{"formula": "Tb3CuSnSe7", "sg": "P63, hexagonal", "xc": "r2SCAN+rVV10, calibrated", "¹¹⁹Sn Mössbauer isomer shift [mm/s]": 1.64}